{"formula": "AgAl", "sg": "#227", "xc": "DFT (r2SCAN)", "calculated band gap [eV]": 0.00}
{"formula": "MgLa3Al2", "sg": "#164", "case": "neutral V_{La} (next to 4 Al and 4 Mg), 48-atom cell", "xc": "DFT (r2SCAN)", "density of states within about 0.4 eV of the Fermi level [states/eV per atom]": 0.737}
{"formula": "cadmium silicon phosphide chalcopyrite", "case": "Cu_{Si}, 1 in 10", "xc": "r2SCAN+rVV10", "remark": "doubtful: the moment doesn't fit the electron count, so bands are partly filled on this k-mesh", "net spin moment of the cell [μB]": 0.750, "largest spin moment on one atom [μB]": 0.113}
{"formula": "Li8Rh4Al3Ga", "sg": "#215", "xc": "DFT (r2SCAN)", "remark": "doubtful: two programs disagree under PBEsol", "mean distance from Ga to its 8 nearest neighbours [Å]": 2.561}
{"formula": "La3Ir7Pt2", "sg": "#12", "case": "Hf_{La} (16-fold site), 1 in 9", "xc": "optB88-vdW", "remark": "doubtful: it includes the strain energy of another functional's geometry", "substitution energy [eV]": -0.07}
{"formula": "Sc6FeSe2", "sg": "P-62m", "case": "(10-10) surface, 6.3 Å film", "xc": "hybrid DFT (HSE06)", "calculated band gap [eV]": 0.00}
{"formula": "Ca3Zn11", "sg": "#71", "xc": "SG4", "formation energy [eV/atom]": -0.22}
{"formula": "Ti2Rh6B", "sg": "#225", "case": "(111) facet, 18.0 Å film", "xc": "DFT-PBEsol", "surface energy [J/m2]": 2.59}
{"formula": "Ca2AlBiO6", "sg": "#14", "case": "Sb_{Bi}, 1 in 4", "xc": "DFT (r2SCAN)", "lattice constant a [Å]": 5.418, "lattice constant b [Å]": 5.528, "lattice constant c [Å]": 9.405, "mean distance from the doped site to its 6 nearest neighbours [Å]": 1.997, "change in volume per atom [%]": -1.469}
{"formula": "BaZnTiSe4", "sg": "#125", "case": "(100) facet, 12.2 Å film", "xc": "HISS", "electron affinity [eV]": 3.68}
{"formula": "YZr4N4", "sg": "#87", "case": "(001) facet, 4.5 Å film", "xc": "mBEEF", "remark": "doubtful: it includes the strain energy of another functional's geometry", "surface energy [J/m2]": 1.32}
{"formula": "TaWS4", "sg": "Pmmn", "case": "sheet, 3 layers", "xc": "r2SCAN+D3(BJ)+SOC", "cleavage energy [J/m2]": 0.50}
{"formula": "Cs2PbCl2At2", "sg": "#139", "case": "neutral H_{i}, 35-atom cell", "xc": "r2SCAN+rVV10", "net spin moment of the cell [μB]": 1, "largest spin moment on one atom [μB]": 0.789}
{"formula": "La3NiIr2Zn3", "sg": "#189", "xc": "DFT-PBEsol", "volume [Å³/atom]": 19.8}
{"formula": "Hf4InC2As", "sg": "#187", "case": "(11-20) facet, 8.3 Å film", "xc": "hybrid DFT (HSE06)", "density of states within about 0.2 eV of the Fermi level [states/eV per atom]": 0.334}
{"formula": "Ti4InBiN2", "sg": "#187", "case": "neutral V_{N}, 32-atom cell", "xc": "HISS", "density of states within about 0.4 eV of the Fermi level [states/eV per atom]": 0.494}
{"formula": "Nb8V", "sg": "I4/mmm", "case": "neutral Nb vacancy (14-fold site), 27-atom cell", "xc": "DFT-PBEsol", "density of states within about 0.4 eV of the Fermi level [states/eV per atom]": 1.355}
{"formula": "thortveitite-type manganese pyrovanadate", "xc": "DFT-PBEsol", "formation energy [eV/atom]": -2.09}
{"formula": "stannite Cu2HgSnSe4", "sg": "I-42m", "case": "Ta substituting for Sn, 1 in 4", "xc": "DFT (r2SCAN)", "lattice constant a [Å]": 5.879, "lattice constant c [Å]": 11.38, "mean distance from the doped site to its 4 nearest neighbours [Å]": 2.441, "change in volume per atom [%]": -0.480}
{"formula": "BaPtAuBiSb", "sg": "#11", "xc": "hybrid DFT (HSE06)", "remark": "doubtful: it includes the strain energy of another functional's geometry", "formation energy [eV/atom]": -0.78}
{"formula": "TaNiAl2", "case": "(110) film, about 8 Å thick (on the ordered crystal's own axes)", "xc": "optB88-vdW", "work function [eV]": 4.65}
{"formula": "MoRhPt", "sg": "#107", "xc": "MACE-MPA-0 (machine-learned potential)", "elastic constant C44 [GPa]": 139.1, "Poisson's ratio (Hill average)": 0.297, "longitudinal speed of sound in a polycrystal [km/s]": 5.410, "transverse speed of sound in a polycrystal [km/s]": 2.904, "elastic Debye temperature [K]": 389.8}
{"formula": "ZrSeHI", "sg": "#160", "xc": "rev-vdW-DF2", "volume [Å³/atom]": 20.6}
{"formula": "Co2Pt2Ni7", "sg": "#12", "xc": "DFT-PBEsol", "density of states within about 0.4 eV of the Fermi level [states/eV per atom]": 1.339, "spin polarisation near the Fermi level [%]": -52.84, "shear modulus (Hill average) [GPa]": 102.9, "Young's modulus (Hill average) [GPa]": 270.1, "largest spin moment on one atom [μB]": 1.788, "Poisson's ratio (Hill average)": 0.312}